Calculated properties

crystal & symmetry & case & method & remark & result \\
\hline
tetragonal IrO2 & P42/mnm, No. 136 & (101) cleavage, rutile-type, interlayer spacing 0.99 Å at the cleavage plane, O as the top layer of each surface & RPBE on rescaled r2SCAN geometries & not checked against measurements & relaxed work of separation (both faces together, in the 1×1 cell) 2.71 J/m²; rigid work of separation (both faces together, unrelaxed) 3.35 J/m²; peak traction (in rigid separation, estimated at r2SCAN's peak opening) 37.4 GPa \\
Rh & Fm-3m & cleavage through a sheet of Fe on Rh sites in the (111) plane, 4.0 Fe per nm² or 1 per 4 primitive cells of the plane, neutral cell, cut between atomic planes 2.19 Å apart & r2SCAN+rVV10 on r2SCAN geometries & not checked against measurements; r2SCAN probably overstates the clean faces' magnetism & relaxed work of separation (both faces together) 5.30 J/m² \\
hexagonal Al3Ir & P63/mmc, No. 194 & (0001) cleavage, Na3As structure type, stepped cleavage, lateral supercell 8.53 by 8.53 Å with 60° between its edges & r²SCAN & not checked against measurements; r2SCAN probably overstates the clean faces' magnetism; may depend on the slab's thickness & relaxed work of separation (both faces together, for the lowest structure found in r2SCAN) 2.69 J/m² \\
cubic Mo & Im-3m, No. 229 & (100) cleavage with Se replacing Mo atoms at the fracture plane, Γ_Se = 2.52 nm⁻² (1 per 4 primitive 2D cells), cell charge q = 0, cleaved between atomic planes spaced by 1.58 Å & r²SCAN & not checked against measurements; r2SCAN probably overstates the clean faces' magnetism & relaxed work of separation (both faces together) 5.50 J/m² \\